Crystal, Symmetry, Functional, Remark, Result
WTiSn2S8, C2/m, PBEsol+DMFT, -, calculated bandgap 0.00 eV
CsLiS, P63/mmc, DFT (LDA), doubtful, directionally averaged hole effective mass (harmonic mean) 0.745 m_0
CsAuO2, Cmcm, DFT-r2SCAN, -, enthalpy of formation -0.90 eV/atom
CaPdAgZn, R3m, vdW-DF, -, average volume per atom 22.1 Å³/atom